DFT results

formula; space group; case; theory; remark; E_form [eV]
Mg1 S4 Sc1 Ti1; Imma, #74; neutral vacant Mg site (Va(Mg)), 28-atom supercell, referenced to the pure elements; DFT (LDA); doubtful: it includes the strain energy of another functional's geometry; 1.88